LDA gives Ba2Mg4Au2ZnCd (space group P4mm) (1 + 1 superlattice) an electronic DOS in a window of about ±0.4 eV centered on the Fermi energy of 0.640 states/eV per atom.

PBEsol gives YGe₂ (space group C2/m) an electronic DOS in a window of about ±0.4 eV centered on the Fermi energy of 0.408 states/eV per atom.

r²SCAN predicts that MnFeNi4GaSi (space group P4/mmm) (3 + 3 superlattice) (remark: doubtful: it relaxed to a cell whose proportions differ from the given one's by over 8%) has a mean atomic volume of 11.5 Å^3/atom.

LDA predicts that Nb3Co (space group Pm-3n) (remark: doubtful: it includes the strain energy of another functional's geometry) has an E_form of -0.06 eV atom⁻¹.